Computed values

BaMg$_{2}$PdH$_{8}$ in P-3m1 | r2SCAN+rVV10 | ΔE$_{f}$ -0.28 eV atom⁻¹
V4Mo2ZnSn in Pmmm | r2SCAN | ΔE$_{f}$ 0.00 eV atom⁻¹
YAu$_{2}$Si$_{2}$ in I4/mmm | PBEsol | ΔE$_{f}$ -0.65 eV atom⁻¹
Dy4MgO4Cl6 in R-3m | r2SCAN+rVV10 | ΔE$_{f}$ -3.28 eV atom⁻¹
LaBiOSe2 in P4/nmm | rev-vdW-DF2 | ΔE$_{f}$ -1.80 eV atom⁻¹
PdGeSe in P2$_{1}$3 | r2SCAN | ΔE$_{f}$ -0.41 eV atom⁻¹
LiLaTi$_{2}$O$_{6}$ in Cmmm | r2SCAN | ΔE$_{f}$ -3.32 eV atom⁻¹
Mg2PBr in P3m1 | r2SCAN+rVV10 | ΔE$_{f}$ -1.11 eV atom⁻¹
BaCd$_{2}$Sn$_{2}$ in I4/mmm | r2SCAN | ΔE$_{f}$ -0.43 eV atom⁻¹
LaAuAl$_{3}$ in I4mm | r2SCAN | ΔE$_{f}$ -0.72 eV atom⁻¹
tetragonal zircon BiVO$_{4}$ | r2SCAN | ΔE$_{f}$ -2.12 eV atom⁻¹
TbAuSi in P6$_{3}$mc | r2SCAN | ΔE$_{f}$ -0.92 eV atom⁻¹
CuIn$_{3}$P$_{2}$S$_{2}$ in P-4m2 | r2SCAN | ΔE$_{f}$ -0.50 eV atom⁻¹
NaUTeO6 in Cm, no spin | r2SCAN | ΔE$_{f}$ -2.16 eV atom⁻¹
ZrRuAs in P-62m | r2SCAN | ΔE$_{f}$ -0.94 eV atom⁻¹
Li$_{3}$NiMoO$_{5}$ in P-1 | r2SCAN | ΔE$_{f}$ -2.03 eV atom⁻¹
In$_{2}$Te in P4/nmm | PBEsol | ΔE$_{f}$ -0.14 eV atom⁻¹ [experiment: In2Te (orthorhombic, Pnnm): formation enthalpy = -79.9 kJ/mol, or -0.276 eV/atom (298 K)]
CuS in R-3m | r2SCAN+rVV10 | ΔE$_{f}$ -0.27 eV atom⁻¹ [experiment: CuS (hexagonal, P63/mmc): formation enthalpy = -53 kJ/mol]
Cu2ScInO4 in R-3m | r2SCAN | ΔE$_{f}$ -1.96 eV atom⁻¹
RbGaAl$_{2}$Te$_{5}$ in Cm | r2SCAN+rVV10 | ΔE$_{f}$ -0.65 eV atom⁻¹
PbHfSe$_{3}$ in Pnma | r2SCAN+rVV10 | ΔE$_{f}$ -1.18 eV atom⁻¹
Cd(OCN)$_{2}$ in P-3m1 | rev-vdW-DF2 | ΔE$_{f}$ -0.53 eV atom⁻¹
Ba$_{2}$CaF$_{6}$ in P-62m | r2SCAN | ΔE$_{f}$ -4.14 eV atom⁻¹
LiBe2GaS4 in I-4 | r2SCAN | ΔE$_{f}$ -1.17 eV atom⁻¹
La$_{4}$BiO$_{4}$(SO$_{4}$)(OH)S$_{2}$ in Pc | r2SCAN | ΔE$_{f}$ -2.60 eV atom⁻¹
CsCl-type LaCd in Pm-3m, no spin | r2SCAN | ΔE$_{f}$ -0.37 eV atom⁻¹
RbBaOF in P4/mmm | r2SCAN+rVV10 | ΔE$_{f}$ -2.80 eV atom⁻¹
YCoAlSi in Cmcm | PBEsol | ΔE$_{f}$ -0.65 eV atom⁻¹
BaTi(BO$_{3}$)$_{2}$ in R-3m | r2SCAN | ΔE$_{f}$ -3.05 eV atom⁻¹
CsTlPo$_{4}$ in P4/mmm | PBE | ΔE$_{f}$ -0.33 eV atom⁻¹
LaCu$_{2}$ in P6/mmm | r2SCAN+rVV10 | ΔE$_{f}$ -0.17 eV atom⁻¹
RbRh$_{2}$Bi$_{2}$ in I4/mmm | r2SCAN+rVV10 | ΔE$_{f}$ -0.29 eV atom⁻¹